We ran RPBE//rev-vdW-DF2 on SiCl₂N(CH₃)₂* → N(CH₃)₂* + SiCl₂* over Ni-terminated δ-Ni₂Si (100) (b < a < c) (remark: not checked against measurements) and found that its ΔE_rxn (species adsorbed separately) is 0.50 eV. When CC(O)CC(CF₃)O(a) → CC(O)CC(CF₂)O(a) + F(a) on the Al-terminated (001) face of θ-CuAl₂ is calculated with rev-vdW-DF2 (remark: not checked against measurements; the surface itself rearranges), the ΔE_rxn (species adsorbed separately) is -1.49 eV. We ran r2SCAN+rVV10//rev-vdW-DF2 on the reaction SiBrI3* → SiBrI2* + I* on Si-terminated TiSi(210) (axes b < c < a) (remark: not checked against measurements; an adsorbate has partly split) and found that its ΔE_rxn (species adsorbed separately) is -0.88 eV. When the etch step (*Si)2(*SiH)SiH + F2(g) → (*Si)(*SiH)SiHF + *SiF (F2 breaking the Si-Si back bond) on Si(100)-(2×1):H with one H on each dimer atom (1.18 nm² cell) is calculated with r2SCAN+rVV10 (remark: not checked against measurements), the energy of reaction, separated reactants to product is -6.92 eV and the E_rxn at the lowest-energy site found, separated reactants → product is -7.00 eV.